We ran DFT-r2SCAN on Sn on Hf's site next to interstitial N in monoclinic HfO2 (P21/c) (charge -3, on the O site with 3 Hf at 2.04 to 2.14 Å) (remark: such values missed their lab check) and found that its initial-state shift in O 1s core-electron binding energy (ΔCEBE) from its perfect-crystal value, for a single atom 3.2 Å from the defect center is -0.65 eV, its initial-state shift in O 1s core-electron binding energy (ΔCEBE) from its perfect-crystal value, for a single atom 3.3 Å from the defect center is -0.76 eV, its initial-state shift in O 1s core-electron binding energy (ΔCEBE) from its perfect-crystal value, for a single atom 3.5 Å from the defect center is -0.83 eV, its initial-state O 1s core-level binding-energy shift relative to the perfect crystal (single atom 3.7 Å from the defect center, lower value of the 2 inequivalent sites at that distance) is -0.53 eV, its O 1s BE shift vs. defect-free bulk in the initial-state approximation (single atom 3.7 Å from the defect centre, higher-valued of 2 environments at this distance) is -0.18 eV and its initial-state shift in O 1s core-electron binding energy (ΔCEBE) from its perfect-crystal value, for a single atom 4.1 Å from the defect center is -0.92 eV. We ran DFT-r2SCAN on a C dopant on an O site next to the H interstitial (C_O–H_i) in quartz (SiO2) (P3_221) (q = -1) (remark: such values missed their lab check) and found that its initial-state shift in O 1s core-electron binding energy (ΔCEBE) from its perfect-crystal value, for a single atom 3.1 Å from the defect center is -0.87 eV, its initial-state O 1s core-level binding-energy shift relative to the perfect crystal, averaged over 2 atoms 3.2 Å from the defect center is -1.44 eV and its initial-state shift in O 1s core-electron binding energy (ΔCEBE) from its perfect-crystal value, for a single atom 3.3 Å from the defect center is -1.24 eV. We ran DFT-r2SCAN on an O self-interstitial next to an O self-interstitial (O_i–O_i) in m-ZrO2 (q = +2) (remark: such values missed their lab check) and found that its initial-state shift in O 1s core-electron binding energy (ΔCEBE) from its perfect-crystal value, for a single atom 0.5 Å from the defect center is 3.44 eV, its initial-state O 1s core-level binding-energy shift relative to the perfect crystal (single atom 1.9 Å from the defect center, lower value of the 2 inequivalent sites at that distance) is 2.34 eV, its O 1s BE shift vs. defect-free bulk in the initial-state approximation (single atom 1.9 Å from the defect centre, higher-valued of 2 environments at this distance) is 5.81 eV, its initial-state shift in O 1s core-electron binding energy (ΔCEBE) from its perfect-crystal value, for a single atom 2.6 Å from the defect center is 0.33 eV, its initial-state shift in O 1s core-electron binding energy (ΔCEBE) from its perfect-crystal value, for a single atom 2.7 Å from the defect center is 3.52 eV and its initial-state O 1s core-level binding-energy shift relative to the perfect crystal (single atom 2.9 Å from the defect center, lower value of the 2 inequivalent sites at that distance) is 0.59 eV. We ran DFT-r2SCAN on a Br dopant on an O site (BrO) in bixbyite In2O3 (q = +3) (remark: such values missed their lab check) and found that its initial-state shift in O 1s core-electron binding energy (ΔCEBE) from its perfect-crystal value, for a single atom 1.8 Å from the defect center is 3.51 eV, its initial-state O 1s core-level binding-energy shift relative to the perfect crystal (single atom 3.0 Å from the defect center, lower value of the 2 inequivalent sites at that distance) is 1.05 eV, its O 1s BE shift vs. defect-free bulk in the initial-state approximation (single atom 3.0 Å from the defect centre, higher-valued of 2 environments at this distance) is 1.29 eV, its initial-state shift in O 1s core-electron binding energy (ΔCEBE) from its perfect-crystal value, for a single atom 3.1 Å from the defect center is 1.03 eV, its initial-state shift in O 1s core-electron binding energy (ΔCEBE) from its perfect-crystal value, for a single atom 3.2 Å from the defect center is 1.48 eV and its initial-state O 1s core-level binding energy shift relative to the pristine crystal, averaged over 2 atoms at 3.3 Å from the defect center (lower value of 2 inequivalent site types at that distance) is 1.11 eV. When a C dopant on an Al site next to an O self-interstitial (C_Al–O_i) in corundum (Al2O3) (q = +1) is calculated with DFT-r2SCAN (remark: such values missed their lab check), the initial-state shift in O 1s core-electron binding energy (ΔCEBE) from its perfect-crystal value, for a single atom 0.7 Å from the defect center is 3.29 eV, the initial-state shift in O 1s core-electron binding energy (ΔCEBE) from its perfect-crystal value, for a single atom 1.7 Å from the defect center is 2.05 eV, the initial-state O 1s core-level binding-energy shift relative to the perfect crystal (single atom 1.8 Å from the defect center, lower value of the 2 inequivalent sites at that distance) is 2.12 eV, the O 1s BE shift vs. defect-free bulk in the initial-state approximation (single atom 1.8 Å from the defect centre, higher-valued of 2 environments at this distance) is 2.62 eV, the initial-state shift in O 1s core-electron binding energy (ΔCEBE) from its perfect-crystal value, for a single atom 1.9 Å from the defect center is 3.11 eV and the initial-state shift in O 1s core-electron binding energy (ΔCEBE) from its perfect-crystal value, for a single atom 2.4 Å from the defect center is -1.36 eV. When Mg on Zn's site next to W on In's site in InGaZnO4 (P2/m) (Ga and Zn ordered in rows, charge +3, on the In site with 6 O at 2.15 to 2.21 Å) is calculated with DFT-r2SCAN (remark: such values missed their lab check), the O 1s BE shift vs. defect-free bulk in the initial-state approximation (single atom 3.0 Å from the defect centre, higher-valued of 2 environments at this distance) is 1.76 eV, the initial-state shift in O 1s core-electron binding energy (ΔCEBE) from its perfect-crystal value, for a single atom 3.1 Å from the defect center is 0.47 eV, the initial-state shift in O 1s core-electron binding energy (ΔCEBE) from its perfect-crystal value, for a single atom 3.7 Å from the defect center is 1.38 eV and the initial-state shift in O 1s core-electron binding energy (ΔCEBE) from its perfect-crystal value, for a single atom 3.8 Å from the defect center is 1.00 eV. We ran DFT-r2SCAN on S on O's site in beta-Ga2O3 (C2/m) (charge +2, on the O site with 3 Ga at 1.84 to 1.94 Å) (remark: such values missed their lab check) and found that its initial-state O 1s ΔBE referenced to the defect-free host (1 atom, distance to defect center 3.0 Å, algebraic maximum over 3 nonequivalent sites at that distance) is 0.95 eV, its initial-state shift in O 1s core-electron binding energy (ΔCEBE) from its perfect-crystal value, for a single atom 3.1 Å from the defect center is 0.72 eV, its initial-state shift in O 1s core-electron binding energy (ΔCEBE) from its perfect-crystal value, for a single atom 3.2 Å from the defect center is 0.80 eV and its initial-state shift in O 1s core-electron binding energy (ΔCEBE) from its perfect-crystal value, for a single atom 4.3 Å from the defect center is 1.03 eV. We ran DFT-r2SCAN on a Rh dopant on a Hf site (RhHf) in ordered Hf0.5Zr0.5O2 (Pc) (ferroelectric orthorhombic phase with alternating (001) planes of Hf and Zr, q = -1) (remark: such values missed their lab check) and found that its initial-state O 1s core-level binding-energy shift relative to the perfect crystal (single atom 2.0 Å from the defect center, lower value of the 2 inequivalent sites at that distance) is 0.20 eV, its initial-state O 1s core-level binding energy shift relative to the pristine crystal, averaged over 2 atoms at 2.0 Å from the defect center (higher value of 2 inequivalent site types at that distance) is 0.37 eV, its initial-state O 1s core-level binding-energy shift relative to the perfect crystal, averaged over 2 atoms 2.1 Å from the defect center is -0.09 eV, its initial-state shift in O 1s core-electron binding energy (ΔCEBE) from its perfect-crystal value, for a single atom 2.3 Å from the defect center is -0.28 eV, its initial-state shift in O 1s core-electron binding energy (ΔCEBE) from its perfect-crystal value, for a single atom 2.9 Å from the defect center is -0.66 eV and its initial-state shift in O 1s core-electron binding energy (ΔCEBE) from its perfect-crystal value, for a single atom 3.3 Å from the defect center is -0.12 eV.